{"formula": "I-42d CuAlTe2(110) on F-43m CuI(110)", "xc": "r2SCAN+rVV10 with HSE06 band edges", "remark": "not checked against measurements", "valence band discontinuity ΔEv (positive if higher in CuAlTe2) [eV]": 0.44, "conduction band discontinuity ΔEc (positive if higher in CuAlTe2) [eV]": -0.01}
{"formula": "Cm InGa3N4(010) [wurtzite (11-20)]/Fm-3m Mg2Si(111) heterojunction", "xc": "r2SCAN+rVV10 with HSE06 band edges", "valence band discontinuity ΔEv (positive if higher in InGa3N4) [eV]": -1.64, "conduction band discontinuity ΔEc (positive if higher in InGa3N4) [eV]": 0.01}
{"formula": "F-43m ZnSe(110)/P-4m2 AlGaAs2(100) [zincblende (110)] heterojunction", "xc": "r2SCAN+rVV10", "remark": "not checked against measurements", "valence band discontinuity ΔEv (positive if higher in ZnSe) [eV]": -0.74, "conduction band discontinuity ΔEc (positive if higher in ZnSe) [eV]": -0.34}
{"formula": "Fm-3m PbSe(110)/P6_3/m Ba4Ta2O9(0001) heterojunction", "xc": "r2SCAN+rVV10 with HSE06 band edges", "valence band discontinuity ΔEv (positive if higher in PbSe) [eV]": 2.60}